## (010) Gd3Ir2Te surface (Pmn2_1)
r2SCAN+rVV10 results
surface energy: 0.6 J/m^2

## Na3Mg2TaO6 (C2/m)
r2SCAN meta-GGA results
bulk modulus K: 112 GPa

## thallium hexafluorophosphate (R-3)
r2SCAN+rVV10 results
STH binding energy: 1.34 eV
ε_STH − ε_VBM: 3.12 eV

## Ag2CuSeBr2 (Imm2)
r2SCAN meta-GGA results
ΔH_f: -0.3 eV atom⁻¹

## Co2MnGe (Cmcm)
r2SCAN meta-GGA results
V/N: 12 Å^3/atom

## (0001) Sc6Hf7Ti3AsTe31 surface (P3m1)
the study of adsorption in HSE06+D4 (starting from r2SCAN's structures) results
COOH adsorption energy (HSE06+D4): -0.88 eV
HCOO adsorption energy (HSE06+D4): -0.71 eV
COOH adsorption energy minus HCOO adsorption energy using HSE06 with Grimme's D4 dispersion correction: -0.17 eV

## YZrGa4 (I-4m2)
r2SCAN meta-GGA results
magnetization M: 0.0 Bohr magnetons per atom

## TlGdW2O8 (I-4)
HSE06 hybrid DFT results
calculated E_gap: 3.0 eV

## Na2Mo6Se3S3 (P21/m)
r2SCAN+rVV10 results
V/N: 20 Å^3/atom

## Ba3IrO6 (P2_1/c)
r2SCAN meta-GGA results
bulk modulus K: 96 GPa

## AlAs2O6 (P6_3), neutral V_O defect, O-rich conditions
r2SCAN meta-GGA results
formation energy E_f: 2.6 eV

## ZnNiP2S6 (P2/m)
HSE06 hybrid DFT results
calculated minimum direct band gap: 2.87 eV